First-principles data

crystal & system & theory & remark & Rice-Wang change in the work of separation per solute atom (negative if embrittling) (solute at its most stable site on either fracture surface) [eV] \\
\hline
W substituting for Ni at the Σ3 (111)[1-10] symmetric tilt grain boundary in CsCl-type NiAl & one solute atom per 0.57 nm² & RPBE & not checked against measurements & -0.08 \\